formula & symmetry & system & theory & remark & DFT-RPBE energy of side-by-side CO2 dissociation products [eV] \\
\hline
Cd6Ag8Pt3Ba2 & R-3m & (10-11) facet & RPBE & on (10−11), C next to Pt, O to Ag, Ba and Cd & -0.23 \\
AlInPtPd3 & Pmn21 & (120) facet & RPBE & on (120), C next to Pt, O to Al and In & -0.31 \\
L12 Ni3Ge & Pm-3m & (111) surface & RPBE & on (111), nearest to Ge and Ni & 0.49 \\
ZrSc2S4 & I4/mmm & (100) facet & RPBE & on (100), C next to Sc, O to Zr & -0.78 \\
Al2In2PtPd7 & Pm & (210) facet & RPBE & on the Pd2PtInAl side of (210), C next to Pt, O to Al and In & -0.34 \\